rhombohedral AlGa2In2N5 (space group R-3m, rhombohedral) by DFT (PBEsol) => shear modulus (Hill average) 117.3 GPa, Young's modulus (Hill average) 296.8 GPa, elastic constant C11 390.9 GPa, elastic constant C12 141.6 GPa, elastic constant C13 93.83 GPa
orthorhombic As5GaSc4 (space group Imm2, orthorhombic) by DFT (PBEsol) => volume 26.6 Å³/atom
cubic CaLi2Si (space group F-43m, cubic) by PBE0 => calculated smallest direct gap 2.103 eV
orthorhombic H4KPd2Rb3 (space group Amm2, orthorhombic), uniaxial [010] strain of -1.6% by MACE-MPA-0 (machine-learned potential) => lowest optical phonon at the zone centre (negative if imaginary) 42.55 cm⁻¹
Ba3SrSn2Te6 (space group Cm) by DFT (PBEsol) => shear modulus (Hill average) 19.04 GPa, Young's modulus (Hill average) 48.49 GPa, highest zone-centre vibration of the computed cell 134.9 cm⁻¹, energy of mixing from Ba2SnTe3 and Sr2SnTe3 in the P-3m1 structure 2.025 meV/atom, Poisson's ratio (Hill average) 0.273, longitudinal speed of sound in a polycrystal 3.314 km/s
orthorhombic AuTa5 (space group Cmmm, orthorhombic) by EAM (force field) (remark: doubtful: it relaxed to a cell whose proportions differ from the given one's by over 8%; without LO-TO splitting) => highest zone-center phonon 152 cm-1
orthorhombic AlCu4Ti (space group Cmmm, orthorhombic) by r2SCAN meta-GGA => electron-phonon coupling constant λ 0.199, electrons' mean free path at 300 K 11.59 nm
tetragonal AsFLaRh (space group P4/nmm, tetragonal) by DFT (PBEsol) => formation energy -2.06 eV/atom